Simulation summary

## Ga$_{2}$Al$_{2}$PSb$_{3}$ in Fmm2, #42
hybrid DFT (HSE06) results
conduction-band effective mass: 0.15 m_0

## silver aluminium diselenide in R-3m, #166
RPA@r2SCAN results
ΔH$_{f}$: -0.7 eV per atom

## Sc$_{2}$AlN$_{3}$ in I4/mmm, #139
AM05 results
theoretical minimum direct energy gap: 0.293 eV

## SiSn in P6$_{3}$mc, #186, at 1 GPa
PET-MAD-S 1.6+D3(BJ) (machine-learned potential) results
lattice thermal conductivity at 300 K, averaged over x, y and z: 53.74 W/mK
phonon thermal conductivity perpendicular to the c-axis at 300 K: 53.46 W/mK
lattice thermal conductivity in the c direction at 300 K: 54.32 W/mK
Tr(κ$_{L}$)/3 at 300 K with zero isotopic mass variance: 61.75 W/mK